Calculated properties

GGA-PBEsol predicts that a (110)-oriented film of RuY<sub>2</sub>Ca (about 10 Å thick (on the ordered crystal's own axes), with Mg for the outermost Ca) has a work function φ of 3.4 eV. GGA-PBEsol gives hexagonal AlAgZr (11-20) [P-6m2] (9.0 Å film) a work function φ of 4.3 eV.